Crystal, Space group, Functional, Remark, Excess enthalpy over a mechanical mixture of F-43m HfSiO₄ and F-43m HfGeO₄ [meV per atom]
ordered HfSi₀.₅Ge₀.₅O₄, #115, DFT (PBE), -, 2.244
Hf4Si3GeO16, P-43m, r2SCAN0, doubtful: it includes the strain energy of another functional's geometry, 1.518